Computed values

w-Al0.67Sc0.33N:La with La at 12.5% of cation sites, stress-free, one quasi-random Al26Sc16La6N48 cell
functional: DFT-LDA
remark: the same calculation in r2SCAN+rVV10 missed its lab check
ε∞ (E ⊥ c): 6.16
electronic dielectric constant along [0001]: 6.35

w-GaN:Sc with Sc at 50% of cation sites, (0001) film at +1% biaxial strain, one quasi-random Ga24Sc24N48 cell
functional: r2SCAN+rVV10
remark: this method missed its lab check
ε∞ (E ⊥ c): 5.95
electronic dielectric constant along [0001]: 6.20

w-AlN:Lu with Lu at 8.33% of cation sites, (0001) film at +2% biaxial strain, one quasi-random Al44Lu4N48 cell
functional: DFT (PBEsol)
remark: the same calculation in r2SCAN+rVV10 missed its lab check
ε∞ (E ⊥ c): 4.85
electronic dielectric constant along [0001]: 5.07

wurtzite Al0.67Sc0.33N with 6.25% Zn on the cation sublattice compensated by V_N on 2.08% of N sites, stress-free, one quasi-random Al29Sc16Zn3N47 cell
functional: HSE06 hybrid DFT
remark: the same calculation in r2SCAN+rVV10 missed its lab check
ε∞ (E ⊥ c): 4.84
electronic dielectric constant along [0001]: 5.08

w-Al0.67Sc0.33N:(Ti,C) with Ti substituting 8.33% of cations and C substituting 8.33% of anions, stress-free, one quasi-random Al28Sc16Ti4C4N44 cell
functional: r2SCAN+rVV10
remark: this method missed its lab check
ε∞ (E ⊥ c): 5.58
electronic dielectric constant along [0001]: 5.95

Y-doped wurtzite Zn0.67Mg0.33O with Y on 12.5% of cation sites and charge-compensating vacancies on 6.25% of cation sites, stress-free, one quasi-random Zn23Mg16Y6O48 cell
functional: HSE06 hybrid DFT
remark: the same calculation in r2SCAN+rVV10 missed its lab check
ε∞ (E ⊥ c): 3.30
electronic dielectric constant along [0001]: 3.33

wurtzite Al0.75Sc0.25N alloyed with Mg and Hf at 2.08% and 2.08% of the cation sites, respectively, stress-free, one quasi-random Al34Sc12HfMgN48 cell
functional: r2SCAN meta-GGA
remark: the same calculation in r2SCAN+rVV10 missed its lab check
ε∞ (E ⊥ c): 4.83
electronic dielectric constant along [0001]: 5.05

wurtzite-structure Al0.75Sc0.25N with 6.25% anion-site occupancy by oxygen and 2.08% charge-compensating metal-site vacancies, (0001) film at 0% biaxial strain, one quasi-random Al35Sc12N45O3 cell
functional: DFT-LDA
remark: the same calculation in r2SCAN+rVV10 missed its lab check
ε∞ (E ⊥ c): 5.00
electronic dielectric constant along [0001]: 5.20

wurtzite GaN with Sc on 16.7% of the cation sites, stress-free, one quasi-random Ga40Sc8N48 cell
functional: HSE06 hybrid DFT
remark: the same calculation in r2SCAN+rVV10 missed its lab check
ε∞ (E ⊥ c): 5.24
electronic dielectric constant along [0001]: 5.38

w-AlN:(Ti,C) with Ti substituting 4.17% of cations and C substituting 4.17% of anions, stress-free, one quasi-random Al46Ti2C2N46 cell
functional: r2SCAN+rVV10
remark: this method missed its lab check
ε∞ (E ⊥ c): 4.41
electronic dielectric constant along [0001]: 4.75

wurtzite AlN alloyed with Be and Ge at 16.7% and 16.7% of the cation sites, respectively, stress-free, one quasi-random Al32Be8Ge8N48 cell
functional: HSE06 hybrid DFT
remark: the same calculation in r2SCAN+rVV10 missed its lab check
ε∞ (E ⊥ c): 4.38
electronic dielectric constant along [0001]: 4.55

Zr-doped wurtzite GaN with Zr on 18.8% of cation sites and charge-compensating vacancies on 6.25% of cation sites, stress-free, one quasi-random Ga36Zr9N48 cell
functional: DFT (PBEsol)
remark: the same calculation in r2SCAN+rVV10 missed its lab check
ε∞ (E ⊥ c): 6.37
electronic dielectric constant along [0001]: 6.60

wurtzite GaN alloyed with Zn and Nb at 8.33% and 4.17% of the cation sites, respectively, stress-free, one quasi-random Ga42Zn4Nb2N48 cell
functional: r2SCAN meta-GGA
remark: the same calculation in r2SCAN+rVV10 missed its lab check
ε∞ (E ⊥ c): 5.66
electronic dielectric constant along [0001]: 5.83

wurtzite AlN with Ca on 8.33% of the cation sites and Si on 8.33% of the cation sites, (0001) film at -1% biaxial strain, one quasi-random Al40Ca4Si4N48 cell
functional: DFT (PBEsol)
remark: the same calculation in r2SCAN+rVV10 missed its lab check
ε∞ (E ⊥ c): 4.71
electronic dielectric constant along [0001]: 4.94

w-ZnO:Sr with Sr at 16.7% of cation sites, stress-free, one quasi-random Zn40Sr8O48 cell
functional: DFT (PBEsol)
remark: the same calculation in r2SCAN+rVV10 missed its lab check
ε∞ (E ⊥ c): 4.73
electronic dielectric constant along [0001]: 4.78

wurtzite GaN with La on 8.33% of the cation sites, (0001) film at -2% biaxial strain, one quasi-random Ga44La4N48 cell
functional: DFT (PBEsol)
remark: the same calculation in r2SCAN+rVV10 missed its lab check
ε∞ (E ⊥ c): 6.22
electronic dielectric constant along [0001]: 6.54